formula; space group; functional; computed band gap [eV]
Pt2HgTe3; #164; WC; 0.0